Simulation summary

1. amorphous In-Zn oxide (In:Zn = 1:3), O atom (bonded to 2 In and 2 Zn; 2.62 Å from the defect) at an O vacancy (charge +2; the missing O was bonded to 1 In and 4 Zn; nearest metals Zn at 2.0 Å, Zn at 2.0 Å, In at 2.3 Å, Zn at 2.8 Å and Zn at 2.9 Å): r²SCAN (remark: such values missed their lab check; a learned potential made the glass; the sign means little, as η is near 1) quadrupole coupling C_Q of ¹⁷O -2.19 MHz, field-gradient asymmetry η 0.98
2. Mo(NH)(OH)Cl$_{2}$* dissociation to Mo(NH)(OH)Cl* and Cl* on the Mo/N termination of β-Mo$_{2}$N(001): r2SCAN+rVV10//rev-vdW-DF2 (remark: this method puts whole depositions too far uphill; the program warned about an electronic state) reaction energy (each species adsorbed separately) 0.17 eV
3. polar orthorhombic (Pca21) HfO2 with Pr on 6.25% of the cation sites and compensating vacancies on 1.56% of the O sites, stress-free, one quasi-random Hf30Pr2O63 cell: r2SCAN+rVV10 density 10.230 g/cm³, effective polar phonon frequency 299 cm-1
4. dissociative electron ionisation of an isolated FeO$_{2}$ molecule giving neutral FeO, O⁺ and 2 outgoing electrons: PBE0-D3(BJ)//ωB97X-D3(BJ) (remark: not checked against measurements; a ground state's spin is unsure) thermochemical threshold energy at 0 K 17.58 eV